Simulation summary

| Compound | Symmetry | Theory | Result |
|---|---|---|---|
| Sc2In3Al | Cmmm | r2SCAN | DOS at EF 0.48 per eV per atom |
| Mn3NiRh4 | Pmmm | r2SCAN | Mn 3d partial density of states at the Fermi level per eV per Mn atom 0.52; Ni 3d partial density of states at the Fermi level per eV per Ni atom 0.78; Rh 4d partial density of states at the Fermi level per eV per Rh atom 0.91 |
| CoNi14Cu | Amm2 | r2SCAN | mean atoms-in-molecules (AIM) basin volume for Co 10.4 Å^3; mean atoms-in-molecules (AIM) basin volume for Ni 10.6 Å^3; mean atoms-in-molecules (AIM) basin volume for Cu 10.5 Å^3 |
| La2Mg4IrPd | Amm2 | r2SCAN | mean atoms-in-molecules (AIM) basin volume for La 26.2 Å^3; mean atoms-in-molecules (AIM) basin volume for Mg 12.3 Å^3; mean atoms-in-molecules (AIM) basin volume for Ir 44.7 Å^3; mean atoms-in-molecules (AIM) basin volume for Pd 40.2 Å^3 |